Computed values

r2SCAN run on La2AgN (lanthanum silver nitride) (space group Cmcm, no. 63) finished: crystal density = 7.28 g/cc, formation energy with respect to competing phases = 21 meV/atom, cohesive energy of the solid = 4.76 eV atom⁻¹, N(E_F) = 0.68 per eV per atom
r2SCAN run on Sc2Pd3Sn intermetallic (space group P-3m1, no. 164), V_Pd× defect, Pd-rich finished: formation energy E_f = 1.30 eV